DFT results

PdCaSr [#62] by r²SCAN → G 13 GPa, elastic modulus 35 GPa